PBE+D3(BJ) predicts that Ge_P in orthorhombic BPS4 in #23 (doped with 16.7% germanium) (remark: doubtful) has a net spin moment of the cell of 0.407 μB and a largest spin moment on one atom of 0.029 μB.
GGA-PBE gives a neutral Cl vacancy (next to 3 K and 3 Na) in K2NaCl3 in P-3m1 (24-atom cell) a net spin moment of the cell of 0.944 μB and a largest spin moment on one atom of 0.012 μB.